DFT results

Compound	System	Theory	Remark	Overall reaction energy, normalised to the number of atoms removed [eV]
(01-12) surface of GaF3 with one extra GaF3 unit	reaction Ga* + 3 F* + 2 PMe3(g) → GaF3(PMe3)2(g) at the added Ga atom (originally bonded to 6 F), 2.01 nm² cell	r2SCAN+rVV10	not checked against measurements	0.36